DFT results

At the DFT (PBE) level, Eu5O5Br3 [P3m1] shows a calculated density of 6.37 g cm⁻³, an energy above the lowest-energy combination of other phases of 62 meV per atom, an atomization energy per atom of 4.92 eV/atom and a D(EF) of 2.52 per eV per atom.
According to DFT (PBE), pyrite-type NiS2 [Pa-3] has a magnetization M of 0.00 μB per atom.
At the DFT (PBE) level, corundum-type V2O3 [R-3c] shows a shear modulus of 95 GPa and a Young's modulus of 248 GPa. In the lab, it shows a shear modulus of 81.2 GPa (α-Al2O3 type (trigonal), single crystal, 298 K, Hill average, ultrasonic pulse).
According to PBEsol+U+V (U and V by linear response), FePS4 [C2/m] (element: Fe) has a DFT+U+V bandgap Eg (PBEsol functional) of 1.31 eV.
According to r2SCAN meta-GGA, Hg5Sm3 [P-62m] (remark: 4f levels left out) has a theoretical energy gap of 0.00 eV.
According to r2SCAN+rVV10, Pt3Tl2Se4 [P2/m] has a cell volume per atom of 23.4 Å3/atom.
At the HSE06 hybrid DFT level, AlLuLa2O6 [R-3] shows a cell volume per atom of 12.7 Å3/atom.
At the DFT (PBE) level, Pt2DySb [P6_3/mmc] shows a calculated density of 13.54 g cm⁻³, an energy above the lowest-energy combination of other phases of 83 meV per atom and a D(EF) of 0.72 per eV per atom.
According to DFT (PBE), Bi4Si3O12 [P-43m] has a magnetization M of 0.00 μB per atom.
According to HSE06 hybrid DFT, BeNaSb [P4/nmm] has a formation energy from the elements of -0.23 eV/atom.
According to r2SCAN+U, K6Co4O11 [C2/m] has a largest atom-resolved magnetic moment of 2.85 μB, a net magnetization of 0.00 T and an energy advantage of parallel spin alignment over the best alternative arrangement of -335 meV per magnetic atom.
According to r2SCAN+U, WMgBa2O6 [P-3m1] has a calculated density of 6.41 g cm⁻³.